Computed values

| formula | space group | system | method | remark | result |
|---|---|---|---|---|---|
| MoTaS4 | Pmmn, no. 59 | atomically thin sheet, 1 layer | DFT (LDA) | - | electron work function 6.12 eV |
| ReWMoO9 | P2/m | - | LAK | doubtful: it includes the strain energy of another functional's geometry | formation enthalpy -2.05 eV per atom |
| (11-20)-oriented Al2GaSb3 surface | P3m1, no. 156 | 4.4 Å film | DFT (PBEsol) | - | calculated direct gap E_g,dir 1.461 eV |
| ScAlO3 | R3c | - | revPBE | - | electron band mass 3.17 m₀ |
| ordered Sc0.75Al0.25N | C2/m, no. 12 | - | DFT (PBE) | - | a 10.34 angstrom; cell length b 3.123 angstrom; unit cell dimension c 5.434 angstrom |
| FeCo2 | - | (0001) film, about 12 Å thick ({111} on the underlying cubic axes), with Pd for the outermost Co | DFT (PBEsol) | - | net spin moment 1.51 μB/atom |
| TiMgO3 | - | slab model of the (0001) surface, about 9 Å thick, with Si for the outermost Ti | DFT (PBE) | - | ⟨d_NN⟩ 1.801 angstrom; vertical distance between the top and bottom atoms 6.998 angstrom; substituent–host NN distance in the slab 1.585 angstrom |
| MoNbC2 | Pmm2, no. 25 | neutral V_C (next to 4 Mo and 2 Nb), 32-atom cell | DFT (r2SCAN) | - | density of states within about 0.4 eV of the Fermi energy 0.515 states/eV per atom |